Calculations on the tetragonal Ba2HfO4 (001) surface (I4/mmm, No. 139) (6.8 Å thin film) with DFT-PBE yield a specific surface energy of 0.5 J m-2. Calculations on the orthorhombic SrHfO3 (100) surface (Pnma, No. 62) (8.6 Å thin film) with PET-MAD-S 1.6+D3(BJ) (machine-learned potential) yield a specific surface energy of 1.7 J m-2. With DFT-PBEsol, we obtain for the (100) surface of Mo2CoS4 (C2/m) (16.9 Å film) (remark: doubtful: it includes the strain energy of another functional's geometry) a specific surface energy of 2.6 J m-2. With SCAN, we obtain for the (11-20) surface of InAlSbBi (R3m) (6.9 Å film) (remark: doubtful: it includes the strain energy of another functional's geometry) a specific surface energy of 0.5 J m-2. With EAM (force field), we obtain for the monoclinic WMo6 (100) surface (C2/m, No. 12) (9.0 Å thin film) a specific surface energy of 2.5 J m-2. With DFT-PBE, we obtain for the delta-WN (11-20) surface (P-6m2, No. 187) (8.6 Å thin film) a specific surface energy of 1.7 J m-2. With MACE-MPA-0 (machine-learned potential), we obtain for the tetragonal Ru2Al3 (001) surface (I4/mmm, No. 139) (14.2 Å thin film) a specific surface energy of 1.4 J m-2. With SevenNet-l3i5 (machine-learned potential), we obtain for the wurtzite ZnTe (11-20) surface (6.5 Å thin film) a specific surface energy of 0.2 J m-2. As measured, ZnTe (F-43m) has a surface energy of 0.56 J/m² ((110) face, fracture energy, fracture experiments). Calculations on the (110) surface of Sc2GaN3 (I4/mmm) (6.6 Å film) with DFT-PBEsol yield a specific surface energy of 1.1 J m-2. With DFT-PBE, we obtain for the (110) surface of YAuPb (F-43m) (11.9 Å film) (remark: doubtful: it includes the strain energy of another functional's geometry) a specific surface energy of 1.1 J m-2. Calculations on the orthorhombic Fe2CoNi (100) surface (Imm2, No. 44) (3.7 Å thin film) with MEAM (force field) yield a specific surface energy of 2.2 J m-2. Calculations on the (111) surface of L12 ZrIr3 (Pm-3m) (6.9 Å film) with DFT-PBEsol (remark: doubtful: it includes the strain energy of another functional's geometry) yield a specific surface energy of 2.8 J m-2. Calculations on the trigonal Cs2AgGaCl6 (11-20) surface (P-3m1, No. 164) (7.4 Å thin film) with DFT-PBE yield a specific surface energy of 0.1 J m-2. Calculations on the corundum V2O3 (0001) surface (R-3c, No. 167) (9.5 Å thin film) with DFT-PBE (remark: doubtful: it includes the strain energy of another functional's geometry) yield a specific surface energy of 1.7 J m-2. Calculations on the (001) surface of Ta2TiC3 (I4/mmm) (13.2 Å film) with DFT-r2SCAN (remark: doubtful: it includes the strain energy of another functional's geometry) yield a specific surface energy of 1.4 J m-2. Calculations on the β-Si3N4 (0001) surface (4.3 Å thin film) with RPBE+D3 (remark: doubtful: it includes the strain energy of another functional's geometry) yield a specific surface energy of 3.0 J m-2. In the lab, Si3N4 (phase not stated) shows a mean surface energy of 1.8 J/m² (powder, clean, not oxidised). Calculations on the (110) surface of HfSiO4 (I41/amd) (7.0 Å film) with DFT-PBE (remark: doubtful: it includes the strain energy of another functional's geometry) yield a specific surface energy of 1.2 J m-2. Calculations on the (001) surface of MnTe2 (Fd-3m) (10.9 Å film) with PET-OMat-S (machine-learned potential) yield a specific surface energy of 0.3 J m-2. Calculations on the orthorhombic Ba2CdAs2 (100) surface (Cmc21, No. 36) (9.1 Å thin film) with PBE+D3 (remark: doubtful: it includes the strain energy of another functional's geometry) yield a specific surface energy of 0.9 J m-2. With DFT-PBEsol, we obtain for the trigonal Ti2NCl (10-10) surface (P-3m1, No. 164) (5.3 Å thin film) a specific surface energy of 0.5 J m-2. Calculations on the trigonal GaAlAsSb (11-20) surface (P3m1, No. 156) (4.2 Å thin film) with DFT (LDA) (remark: doubtful: it includes the strain energy of another functional's geometry) yield a specific surface energy of 0.5 J m-2. Calculations on the orthorhombic ZrTa2C3 (010) surface (Immm, No. 71) (6.8 Å thin film) with DFT-PBE yield a specific surface energy of 1.5 J m-2. Calculations on the orthorhombic Ni2GaAs (100) surface (Pmn21, No. 31) (3.5 Å thin film) with DFT (LDA) yield a specific surface energy of 1.5 J m-2. Calculations on the (11-20) surface of InBP2 (R3m) (3.6 Å film) with DFT-PBE (remark: doubtful: it includes the strain energy of another functional's geometry) yield a specific surface energy of 0.1 J m-2.